Nd₂Au₂Zn₁₅(0001) (R-3m) / RPBE (remark: on the NdZn3 side of (0001), next to Nd and Zn) / activation barrier Ea for CO(ads) dissociation calculated with the RPBE functional: 1.54 eV / DFT-RPBE CO dissociation barrier starting from the gas-phase molecule: 1.03 eV / DFT-RPBE energy of side-by-side CO dissociation products: -0.50 eV / RPBE transition-state energy for CO dissociation: 1.028 eV
Li₂FePd₃ (Cmmm) / r2SCAN meta-GGA / volume per atom: 13.3 Å3/atom
Mg₄Ga₈TiSn₃N₁₆(1 1 4) (I-4m2) / r2SCAN meta-GGA / surface energy per unit area: 1.89 J m⁻²
CaSb₂S₂F₄ (I4/mmm) / r2SCAN meta-GGA / ρ_calc: 4.97 g/cm^3 / E_compound − E_competing phases: 121 meV per atom / cohesive energy Ec: 3.96 eV atom⁻¹
CdGaAsS (R3m) / r2SCAN+rVV10 / B0: 68 GPa
Ca₂₃ZnSn₄O₃₂(1 1 0) (Cmmm) / DFT (PBEsol) / surface energy per unit area: 0.71 J m⁻²
MgZn₂Te₃ (Cc) / HSE06 hybrid DFT / computed minimum direct band gap: 2.48 eV / computed band gap in the presence of spin-orbit coupling: 2.18 eV / ρ_calc: 4.87 g/cm^3 / E_compound − E_competing phases: 11 meV per atom
NiAuSb₄(0 1 0) (P2₁/c), sites: 1 / RPA, on RPBE's structures / adsorption energy ΔE_ads of Cl at the random-phase approximation (RPA) level: -0.29 eV
InSbS (C2/m) / r2SCAN+rVV10 / formation enthalpy: -0.43 eV atom⁻¹
Be₅Te₃Se₂ (C2) / r2SCAN+rVV10 / B0: 68 GPa
V₅S₈ (C2/m) / r2SCAN+rVV10 / ρ_calc: 3.82 g/cm^3 / E_compound − E_competing phases: -22 meV per atom / cohesive energy Ec: 5.01 eV atom⁻¹; vs measured: density 3.9 g/cm³ (single crystal, F2/m setting, measured density)
CsDyZnTe3 (Cmcm) / r2SCAN meta-GGA / ρ_calc: 5.60 g/cm^3 / E_compound − E_competing phases: -23 meV per atom; vs measured: density 5.803 g/cm³ (orthorhombic, 153 K, calculated from X-ray cell)
ScHf₃S₆(0 0 1) (C2/m) / r2SCAN+rVV10 / surface energy per unit area: 0.92 J m⁻²
Li24RhNb7O32 (Cm) / r2SCAN meta-GGA / B0: 103 GPa
Cs2NbSeBr5 (I4mm) / r2SCAN+rVV10 / net spin moment: 0.00 μ_B/atom
Ca₂Pd₇ZnP₃ (I-4m2), neutral Zn monovacancy, in the zinc-rich limit / r2SCAN meta-GGA / ΔEf: 2.45 eV
Ta₁₁WSi₂₄(1 3 -1) (C2) / r2SCAN meta-GGA / surface energy per unit area: 2.29 J m⁻²
NaRe2O6 (Fm-3m) / DFT (PBEsol) / ρ_calc: 7.49 g/cm^3 / E_compound − E_competing phases: -16 meV per atom / density of states at the Fermi energy: 0.25 per eV per atom
MnFeSi₂(2 1 0) (P2₁) / r2SCAN meta-GGA / surface energy per unit area: 1.91 J m⁻²
Zr₂TaSi₂(3 1 0) (P4/mbm) / r2SCAN meta-GGA / surface energy per unit area: 2.48 J m⁻²
Ir₃Al₅ (C2/c) / r2SCAN meta-GGA / formation enthalpy: -0.79 eV atom⁻¹
Fe₅Co₄Ge(2 0 -1) (C2/m) / r2SCAN meta-GGA / surface energy per unit area: 2.53 J m⁻²
LaMg₂ZnP₃ (P6₃/mmc) / r2SCAN meta-GGA / ρ_calc: 3.62 g/cm^3 / E_compound − E_competing phases: -4 meV per atom / cohesive energy Ec: 3.71 eV atom⁻¹
Al₂SiTe (I-42d) / HSE06 hybrid DFT / computed minimum direct band gap: 1.59 eV / computed band gap in the presence of spin-orbit coupling: 1.46 eV